Computed values

r2SCAN meta-GGA gives the (154) surface plane of orthorhombic Zr4YN6 [Cmcm] a surface energy of 1.94 J m-2.
When SiC (phase not stated) is measured, the mean surface energy is 2.8 J/m² (ceramic). r2SCAN meta-GGA predicts that the (10-10) surface of 2H-SiC [P63mc] has a surface energy of 2.60 J m-2.
r2SCAN meta-GGA gives the (111) surface plane of cubic Mo7Ti [Im-3m] a surface energy of 3.23 J m-2.
r2SCAN meta-GGA predicts that the (110) surface plane of tetragonal Zr5Te4 [I4/m] has a surface energy of 0.49 J m-2.
r2SCAN meta-GGA gives the (010) surface plane of orthorhombic AlTi3O [Cmcm] a surface energy of 2.04 J m-2.
r2SCAN+U predicts that the (0001) surface plane of O3-CrKO2 has a surface energy of 0.75 J m-2.
r2SCAN+rVV10 predicts that the (100) surface of Cu2CdSnTe2Se2 [C2] has a surface energy of 0.39 J m-2.
r2SCAN meta-GGA gives the (010) surface plane of CrB-type ScSi a surface energy of 1.21 J m-2.
r2SCAN meta-GGA predicts that the (010) surface of Gd3Pt [Pnma] has a surface energy of 0.94 J m-2.
r2SCAN+U gives the (10-13) surface plane of trigonal AlFeTeO6 [P-31c] (remark: may be polar) a surface energy of 1.33 J m-2.
r2SCAN meta-GGA gives the (021) surface plane of orthorhombic Au2SiO3 [Cmcm] (remark: may be polar) a surface energy of 0.54 J m-2.
r2SCAN meta-GGA predicts that the (110) surface plane of alpha-ZrSi [Pnma] has a surface energy of 1.84 J m-2.